Calculated properties

Q: What does DD-RSH-CAM give for silver replacing lead in orthorhombic perovskite PbZrO3 [No. 55] (on the 4h site with 8 O neighbours at a mean 2.73 Å) (remark: this charge state isn't settled)?
A: The distance from the Ag atom to its nearest neighbour, O (charge +1) is 1.96 Å, the displacement of the Ag atom from the lattice site (charge +1) is 1.31 Å, the distance from the Ag atom to its nearest neighbour, O (charge -1) is 2.50 Å, the displacement of the Ag atom from the lattice site (charge -1) is 0.09 Å, the distance from the Ag atom to its nearest neighbour, O (charge -3) is 2.92 Å and the displacement of the Ag atom from the lattice site (charge -3) is 0.70 Å.

Task: estimate the HSE result for silver replacing tantalum in B-Ta2O5 [No. 15].
Answer: distance from the Ag atom to its nearest neighbour, O (charge -3) 2.04 Å, displacement of the Ag atom from the lattice site (charge -3) 0.08 Å, distance from the Ag atom to its nearest neighbour, O (charge -4) 2.20 Å and displacement of the Ag atom from the lattice site (charge -4) 0.10 Å

Q: What does HSE give for silver replacing tin in Zn2SnO4 [No. 91]?
A: The distance from the Ag atom to its nearest neighbour, O (charge +1) is 1.98 Å, the displacement of the Ag atom from the lattice site (charge +1) is 0.05 Å, the distance from the Ag atom to its nearest neighbour, O (charge 0) is 1.99 Å, the displacement of the Ag atom from the lattice site (charge 0) is 0.04 Å, the distance from the Ag atom to its nearest neighbour, O (charge -1) is 2.12 Å and the displacement of the Ag atom from the lattice site (charge -1) is 0.00 Å.

Q: What does r²SCAN give for a silver interstitial in bixbyite In2O3 [No. 206]?
A: The distance from the Ag atom to its nearest neighbour, O (charge +3) is 2.21 Å, the distance from the Ag atom to its nearest neighbour, O (charge +2) is 2.23 Å and the distance from the Ag atom to its nearest neighbour, O (charge +1) is 2.37 Å.

Task: estimate the r²SCAN result for silver replacing hafnium in polar orthorhombic HfO2 [No. 29].
Answer: distance from the Ag atom to its nearest neighbour, O (charge -3) 2.19 Å and displacement of the Ag atom from the lattice site (charge -3) 0.10 Å

Q: What does HSE give for silver replacing gallium in β-Ga2O3 (on the 4i site with 6 O neighbours at a mean 2.00 Å) (remark: this charge state isn't settled)?
A: The distance from the Ag atom to its nearest neighbour, O (charge -1) is 2.06 Å, the displacement of the Ag atom from the lattice site (charge -1) is 0.04 Å, the distance from the Ag atom to its nearest neighbour, O (charge -2) is 2.20 Å and the displacement of the Ag atom from the lattice site (charge -2) is 0.34 Å.

Q: What does HSE give for a silver interstitial in baddeleyite (ZrO2)?
A: The distance from the Ag atom to its nearest neighbour, O (charge +3) is 1.95 Å, the distance from the Ag atom to its nearest neighbour, O (charge +2) is 2.07 Å, the distance from the Ag atom to its nearest neighbour, O (charge +1) is 2.13 Å and the distance from the Ag atom to its nearest neighbour, O (charge -1) is 2.12 Å.

Q: What does HSE give for silver replacing lanthanum in hexagonal La2O3 [No. 164] (remark: this charge state isn't settled)?
A: The distance from the Ag atom to its nearest neighbour, O (charge +3) is 1.98 Å and the displacement of the Ag atom from the lattice site (charge +3) is 1.06 Å.

Task: estimate the DD-RSH-CAM result for silver replacing zinc in ZnInGaO4 [No. 160].
Answer: distance from the Ag atom to its nearest neighbour, O (charge +1) 2.08 Å, displacement of the Ag atom from the lattice site (charge +1) 0.15 Å, distance from the Ag atom to its nearest neighbour, O (charge 0) 2.08 Å, displacement of the Ag atom from the lattice site (charge 0) 0.08 Å, distance from the Ag atom to its nearest neighbour, O (charge -1) 2.17 Å and displacement of the Ag atom from the lattice site (charge -1) 0.15 Å

Q: What does HSE give for interstitial Ag in MgO [Fm-3m]?
A: The distance from the Ag atom to its nearest neighbour, O (charge +3) is 1.88 Å, the distance from the Ag atom to its nearest neighbour, O (charge +2) is 1.91 Å, the distance from the Ag atom to its nearest neighbour, O (charge +1) is 2.01 Å, the distance from the Ag atom to its nearest neighbour, O (charge 0) is 2.16 Å and the distance from the Ag atom to its nearest neighbour, O (charge -1) is 2.25 Å.

Q: What does DD-RSH-CAM give for silver replacing aluminum in corundum (Al2O3)?
A: The distance from the Ag atom to its nearest neighbour, O (charge +2) is 1.95 Å, the displacement of the Ag atom from the lattice site (charge +2) is 0.10 Å, the distance from the Ag atom to its nearest neighbour, O (charge +1) is 1.93 Å, the displacement of the Ag atom from the lattice site (charge +1) is 0.04 Å, the distance from the Ag atom to its nearest neighbour, O (charge 0) is 2.03 Å and the displacement of the Ag atom from the lattice site (charge 0) is 0.03 Å.

Q: What does HSE give for silver replacing titanium in rutile TiO2?
A: The distance from the Ag atom to its nearest neighbour, O (charge -2) is 2.11 Å, the displacement of the Ag atom from the lattice site (charge -2) is 0.00 Å, the distance from the Ag atom to its nearest neighbour, O (charge -3) is 2.17 Å and the displacement of the Ag atom from the lattice site (charge -3) is 0.00 Å.

Q: What does HSE give for silver replacing silicon in alpha-quartz SiO2?
A: The distance from the Ag atom to its nearest neighbour, O (charge -2) is 1.99 Å, the displacement of the Ag atom from the lattice site (charge -2) is 0.68 Å, the distance from the Ag atom to its nearest neighbour, O (charge -3) is 2.10 Å and the displacement of the Ag atom from the lattice site (charge -3) is 0.83 Å.